Simulation summary

PBEsol gives tetragonal PbAc2Th2O6 (I4/mmm, No. 139) a volume of 19 Å³/atom.

r²SCAN predicts that tetragonal LiSrBi2Br (I4/mmm, No. 139) has a volume of 29 Å³/atom.

r²SCAN gives cubic BaRhSi (P2_13, No. 198) a volume of 24 Å³/atom.

PBE gives hexagonal YIrP (P6_3/mmc, No. 194) a volume of 19 Å³/atom.